{"compound": "2H-MoSe2 (P63/mmc) with a substitutional Sb_Se density of 6.7×10²⁰ cm⁻³ (2.08% of the Se sublattice)", "system": "bulk layered compound, periodic impurities in the neutral charge state, lattice vectors from r2SCAN+rVV10 before doping, SOC off", "method": "TASK on r²SCAN+rVV10 geometries", "remark": "the same calculation in HSE06 missed its lab check; the sampled k-points may miss some valleys", "optical effective mass (undoped host with as many holes in jellium) [m_e]": 0.951, "unscreened plasma energy (undoped host with as many holes in jellium) [eV]": 0.988}
{"compound": "hydroxylated monoclinic HfO2(-111), with 2.3 terminal OH and 2.3 bridging OH per nm²", "system": "band of the skeletal bend at C bonded to two C and N (mixed with the skeletal bend at CH bonded to two C; skeletal bend at Hf bonded to N and six O; the 3rd highest in wavenumber of 3 such; one mode per cell) at the reacting site after the step OH* + aniline → NHPh* + H2O, 1.3 nm² cell", "method": "PBEsol", "remark": "such values missed their lab check in r2SCAN+rVV10; the product may have lower forms", "harmonic wavenumber [cm-1]": 475}
{"compound": "beta-SiC", "system": "manganese-on-silicon substitution (MnSi), charge state 0, 3 unpaired spins", "method": "HSE06 (partly with r²SCAN force constants) + T-matrix", "remark": "not checked against measurements; leaves out scattering by the defect's spin or reorientation; rough, as its electronic state depends on the k-points; rough, as a distortion around the defect is nearly unstable", "lowest resonant phonon-scattering frequency (sharp or broad, from the scattering phase shifts) [THz]": 2.0}
{"compound": "F-terminated Ge(100)-(2×1) (one F per dimer atom)", "system": "etch step (*Ge)GeF3 + HCl(g) → *GeH + GeClF3(g) (HCl breaking the last Ge-Ge back bond; once the site has reacted with 2 F2), periodic slab with a lateral area of 1.28 nm²", "method": "r²SCAN+rVV10", "remark": "not checked against measurements; a better way to the gas may need less; may include the relief of strain in an etched pit; other bonds change too", "desorption energy of the gaseous product [eV]": 0.69}
{"compound": "(0001)-oriented β-Si3N4 with 6.0 NH2 and 6.0 NH surface species per nm²", "system": "band of the twist of NH2 bonded to Hf and Si (mixed with the rock of NH2 bonded to Hf and Si; the lower in wavenumber of 2 such; one mode per cell) at the reacting site before the step N-HfCl(NH2)2* + NH3 → N-Hf(NH2)3* + HCl (earlier: HfCl4 binds at N-H and loses Cl as HCl, then NH3 replaces the grafted group's Cl with NH2, releasing HCl (twice)), lateral cell size 1.5 nm²", "method": "PBEsol", "remark": "such values missed their lab check in r2SCAN+rVV10", "harmonic wavenumber [cm-1]": 920}
{"compound": "bare Si(100)-p(2×2) with buckled dimers", "system": "reaction GaEt3 → GaEt2* + Et* (dissociative adsorption), periodic cell with a 1.18 nm² cross section", "method": "HSE06-D3(BJ)//r²SCAN+rVV10", "remark": "not checked against measurements", "adsorption energy before reaction (negative if bound) [eV]": -1.40, "reaction energy (from the separated reactants to the product) [eV]": -3.29, "reaction energy (from the separated reactants to the product, at the best site found) [eV]": -3.37}
{"compound": "amorphous In-Zn oxide (In:Zn = 1:3)", "system": "Zn atom (bonded to 4 O; 2.80 Å from the defect) at an O vacancy holding one H (charge -1; as H on metal; the missing O was bonded to 1 In and 3 Zn; nearest metals Zn at 1.3 Å, In at 2.0 Å, Zn at 2.1 Å, Zn at 2.3 Å and Zn at 3.1 Å)", "method": "HSE06 on r²SCAN geometries", "remark": "such values missed their lab check; a learned potential made the glass; it may ionize in a larger cell; metals trap two of the electrons, and in HSE06 such forms are almost never as stable as charge +1", "quadrupole coupling C_Q of ⁶⁷Zn [MHz]": 30.7}
{"compound": "a-InGaZnO (In:Ga:Zn = 3:2:1)", "system": "O atom (bonded to 2 In and 1 Ga; 2.84 Å from the defect) at an O vacancy holding one H (charge -1; as H on metal; the missing O was bonded to 2 In and 2 Ga; nearest metals Ga at 1.6 Å, Ga at 1.7 Å, In at 2.5 Å, In at 2.9 Å and In at 3.5 Å)", "method": "LAK on r²SCAN geometries", "remark": "such values missed their lab check; a learned potential made the glass; metals trap two of the electrons, and in HSE06 such forms are almost never as stable as charge +1; includes a lasting rearrangement of the glass", "quadrupole coupling C_Q of ¹⁷O [MHz]": 3.40}